DFT results

[B2GP-PLYP-D3(BJ)//ωB97X-D3(BJ)] gaseous SiH(OEt), name: ethoxohydridosilicon (remark: not checked against measurements): VIE = 8.76 eV, adiabatic ionisation potential (AIP) = 8.16 eV, E(neutral) − E(anion) with both at the neutral equilibrium geometry = 0.12 eV, adiabatic electron affinity = 0.30 eV, negative-ion vertical detachment energy = 0.42 eV
[r2SCAN-D4/SMD//B3LYP-D4] the aqueous cleavage of the Si-O bond of Si(OH)3-OH by HF, no further explicit waters, etchant at 1 mol/L, an alternative to the lowest path found, associative path (remark: this method missed its lab check): effective activation Gibbs energy at 25 °C (maximum rise above the lowest preceding minimum, reactants included) = 89.4 kJ mol⁻¹
[r²SCAN] amorphous mixed oxide of indium, gallium and zinc in the atomic proportions 5:1:3, O atom (bonded to 1 In, 1 Ga and 2 Zn; 3.51 Å from the defect) at an O vacancy (charge +2; the missing O was bonded to 1 Ga and 2 Zn; nearest metals Zn at 2.4 Å, Zn at 2.5 Å, Ga at 2.7 Å, In at 2.9 Å and Ga at 3.4 Å) (remark: not checked against measurements; a learned potential made the glass; without the cell's charged background, about 0.2 eV higher per unit of positive charge; with the core hole its sign may differ): O 1s XPS binding energy shift (initial-state approximation) referenced to the mean of all O sites in the defect-free film = 0.46 eV, defect-induced initial-state shift in the O 1s binding energy of the same atom = 0.06 eV
[PBEsol ΔSCF on r2SCAN+rVV10 geometries] OH-terminated amorphous HfO2 (6.7 OH nm⁻²), surface O atom (bonded to H and Hf, and to Zr of the adsorbate; level with the adsorbate-free surface's top heavy atom; one of 2 alike) beside reacted Zr(NMe2)4 (turned into C8H25N4Zr (with H from the slab, on Hf and O)), adsorbed at an areal density of 0.84/nm² (remark: its lab check passed, but had no case like this; one small patch, and a learned potential made the glass; other products may be lower): O 1s BE (vs. E_vac of the adsorbate-free surface, one-point calibration to experiment) = 536.22 eV, O 1s binding energy shift relative to the substrate peak = 1.71 eV
[optB88-vdW//r2SCAN+rVV10] TiN(111), with a full layer of O in the places of the next N, and H on one O in three, reaction Ru(tmm)(CO)3 → Ru(tmm)(CO)2* + CO (Ru(tmm)(CO)3 = tricarbonyl(trimethylenemethane)ruthenium), 0.93 nm² cell (remark: r2SCAN+rVV10 missed its lab check on barriers; a structure isn't fully relaxed; an approximate top, which may be no true saddle): activation barrier from the adsorbed state = 1.71 eV, transition-state level, with the zero of energy at the separated reactants = 0.91 eV
[r²SCAN] amorphous InGaZnO4 of low density (5.24 g/cm³), O atom (bonded to 2 In and 1 Ga; 3.09 Å from the defect) at an O vacancy (charge 0; the missing O was bonded to 2 In and 1 Ga; nearest metals In at 2.4 Å, In at 2.5 Å, Ga at 3.1 Å, Ga at 3.4 Å and In at 3.5 Å) (remark: such values missed their lab check; a learned potential made the glass): C_Q(¹⁷O) = 5.09 MHz, electric-field-gradient (EFG) asymmetry η = 0.72
[PBEsol (partly with r2SCAN force constants) + T-matrix and Boltzmann transport] β-Si3N4 [P63/m], C on Si's site, neutral, averaged over directions (remark: the same calculation in r2SCAN missed its lab check; this method makes the pure crystal's conductivity far too high; a defect's relative effect may be much too large): critical defect density nc for a 10% loss of lattice thermal conductivity (LTC) at 300 K = 3.3e+19 cm^-3, critical defect density nc for a 50% loss of lattice thermal conductivity (LTC) at 300 K = 5.4e+20 cm^-3
[HSE06] SiO2/Si0.5Ge0.5(001) strained to Si, O atom (bonded to 2 Si at 1.61 Å with an angle of 144°; 5.7 Å into the amorphous SiO2 from the interface) in a stack (remark: one small model of the interface; the alloy is an ordered stand-in): ground-state O partial charge from intrinsic atomic orbitals = -0.93 e
[B2GP-PLYP-D3(BJ)//ωB97X-D3(BJ)] the gas-phase dissociative electron attachment e⁻ + SiH(OMe)3 → Si(OMe)3 + H⁻ (remark: not checked against measurements): 0 K thermochemical limit for the reaction = 3.53 eV
[RPBE//rev-vdW-DF2] adsorbed CHC on the Si-terminated (112) surface of tetragonal WSi2, cell cross-section 1.24 nm^2 (remark: not checked against measurements; the surface itself rearranges): mean formation energy per adsorbate at 0.8 per nm², against CH4(g) and H2(g) = 3.03 eV, mean formation energy per adsorbate at 1.6 per nm², against CH4(g) and H2(g) = 3.09 eV, mean formation energy per adsorbate at 4.8 per nm², against CH4(g) and H2(g) = 3.63 eV, mean formation energy per adsorbate at 6.4 per nm², against CH4(g) and H2(g) = 3.69 eV, mean formation energy per adsorbate at 8.0 per nm², against CH4(g) and H2(g) = 3.81 eV, mean formation energy per adsorbate at 8.8 per nm², against CH4(g) and H2(g) = 3.90 eV
[transition-state theory on PBEsol with r2SCAN+rVV10's prefactor] single Co adatom on a single pseudomorphic layer of W on Ru(0001) (remark: not checked against measurements; functionals disagree on its spin; the added element's arrangement is assumed): jump rate per path along the easiest diffusion direction at 25 °C = 8.7e+07 s⁻¹, jump rate per path along the easiest diffusion direction at 100 °C = 7e+08 s⁻¹, jump rate per path along the easiest diffusion direction at 250 °C = 7.5e+09 s⁻¹, jump rate per path along the easiest diffusion direction at 400 °C = 2.8e+10 s⁻¹
[harmonic transition-state theory on optB88-vdW//rev-vdW-DF2] dissociation of adsorbed Co(CO)2(NO) into adsorbed Co(CO)(NO) and CO on the Si-terminated CoSi2(111) surface (remark: the same calculation in rev-vdW-DF2 missed its lab check on barriers; no saddle, as the path falls straight to the products; a reactant or product has no intact minimum): log10 of the reverse rate coefficient in s⁻¹ per surface site at 300 °C, for unit coverages of the reacting species = 5.6
[r2SCAN+rVV10] amorphous SiO2 with 4.1 OH per nm², reaction Ru(tmm)(CO)3 → Ru(tmm)(CO)2* + CO (Ru(tmm)(CO)3 = tricarbonyl(trimethylenemethane)ruthenium) at a full inhibitor layer of tris(dimethylamino)(methyl)silane (bound by SiMe(NMe2)3 + H* → SiC5H15N2* + C2H7N; 1.4 per nm²), less one molecule per cell,, 1.45 nm² cell (remark: not checked against measurements; one patch of a glass that a learned potential made; the slab has a lower form): final-state energy with products adsorbed, relative to reactants at infinite separation = 0.87 eV, net reaction energy with reactants and products at infinite separation = 1.01 eV
[r2SCAN+rVV10] bulk ScF3 [Pm-3m], etch reaction ScF3(s) + 2 NH3(g) → ScF3(NH3)2(g): overall ΔE per removed atom = 1.17 eV
[B2GP-PLYP-D3(BJ)//ωB97X-D3(BJ)] electron-induced dipolar dissociation of gaseous GeFCl3 into Cl⁻ and GeFCl2⁺ (remark: not checked against measurements): 0 K thermochemical limit for the reaction = 9.18 eV
[harmonic transition-state theory on rev-vdW-DF2] reaction Mo((CH3)3CN)* → Mo(CH3C(CH2)(CH3)N)* + H* on Si-terminated hexagonal MoSi2(10-11) (remark: this method missed its lab check on barriers): log10 kf(200 °C) in s⁻¹ = -4.2, log10 kf(300 °C) in s⁻¹ = -1.4, log10 kf(400 °C) in s⁻¹ = 0.6, log10 of the reverse rate coefficient in s⁻¹ per surface site at 300 °C, for unit coverages of the reacting species = -2.2